α-AlF$_3$(01$\bar{1}$2) at its fivefold-coordinated site, ligand transfer F* + BCl3 → Cl* + BFCl2, which hands Cl to a top Al atom (originally bonded to 5 F; already with 1 Cl in place of as many F), in-plane supercell area: 1.92 nm2 by HSE06-D3(BJ)//r2SCAN+rVV10 (remark: r2SCAN+rVV10 missed its lab check on barriers; a higher saddle may lie on the way; a more strongly bound state lies off this path; no saddle was found; other bonds change too; the ligand ends on another atom) => overall barrier (largest rise from any state to a later one, desorption included) 0.41 eV